Computed values

crystal, case, method, remark, In 3d XPS binding energy shift vs. the mean over In atoms in the defect-free film [eV]
amorphous 10:1:1 indium-gallium-zinc oxide, "In atom (neighbours O at 2.08, 2.12, 2.14, 2.17 and 2.26 Å; nearest metal Zn at 2.92 Å; 2.4 Å from the defect) at an O vacancy (charge +2; the missing O was bonded to 4 In; nearest metals In at 2.1 Å, In at 2.4 Å, In at 2.4 Å, In at 2.7 Å and In at 3.6 Å)", HSE06 ΔSCF on r2SCAN geometries, "not checked against measurements; a learned potential made the glass; without the cell's charged background, about 0.2 eV higher per unit of positive charge", 0.20